Calculated properties

formula; system; functional; remark; result
gaseous ZnCl(OH); name: chloro(hydroxo)zinc; ωB97M-V//ωB97X-D3(BJ); -; energy of the optimised cation relative to the vertically ionised molecule -0.19 eV
gaseous Mo(NtBu)2F2; name: bis(tert-butylimido)difluoromolybdenum; ωB97M-V//ωB97X-D3(BJ); -; "energy of the optimised cation relative to the vertically ionised molecule -0.67 eV; negative-ion energy change on relaxing from the neutral's geometry -0.99 eV"
gaseous AuCl(CO); name: carbonylchlorogold; ωB97M-V//ωB97X-D3(BJ); -; "energy of the optimised cation relative to the vertically ionised molecule -0.06 eV; negative-ion energy change on relaxing from the neutral's geometry -0.40 eV"
gaseous RuF3; name: ruthenium trifluoride; ωB97M-V//ωB97X-D3(BJ); a ground state's spin is unsure; energy of the optimised cation relative to the vertically ionised molecule -0.32 eV
gaseous Rh(NO); name: nitrosylrhodium; ωB97M-V//ωB97X-D3(BJ); -; "energy of the optimised cation relative to the vertically ionised molecule -0.26 eV; negative-ion energy change on relaxing from the neutral's geometry -0.08 eV"
gaseous Sn(NMe2)3; name: tris(dimethylamido)tin; ωB97M-V//ωB97X-D3(BJ); -; "energy of the optimised cation relative to the vertically ionised molecule -0.62 eV; negative-ion energy change on relaxing from the neutral's geometry -0.67 eV"
gaseous TaF3Cl; name: chlorotrifluorotantalum; ωB97M-V//ωB97X-D3(BJ); -; "energy of the optimised cation relative to the vertically ionised molecule -1.19 eV; negative-ion energy change on relaxing from the neutral's geometry -0.96 eV"
gaseous TaF; name: tantalum monofluoride; ωB97M-V//ωB97X-D3(BJ); -; "energy of the optimised cation relative to the vertically ionised molecule -0.05 eV; negative-ion energy change on relaxing from the neutral's geometry -0.08 eV"